Calculated properties

Within GGA-PBEsol, BaPb3Te4 (space group Cmmm) is found to have a formation energy of -0.70 eV per atom.
Within rVV10, tetragonal BaMnAs (space group P4/nmm) is found to have a formation energy of -0.49 eV per atom.
triclinic ZnInGaSe2STe (space group P1) was studied in HSE06, where its formation energy equals -0.70 eV per atom.
Within vdW-DF2, Al3Ga5C2O8 (space group P1) is found to have a formation energy of -1.95 eV per atom.
B2CS (space group I-42d) was studied in GGA-PBEsol, where its formation energy equals -0.25 eV per atom.
Within LDA, monoclinic Ag2HgGeS2Te2 (space group C2) is found to have a formation energy of -0.17 eV per atom.
Within rSCAN, hexagonal Pd6GeSi2 (space group P-6) is found to have a formation energy of -0.64 eV per atom.
Within HSE06, triclinic RbSeO4 (space group P-1) is found to have a formation energy of -0.93 eV per atom.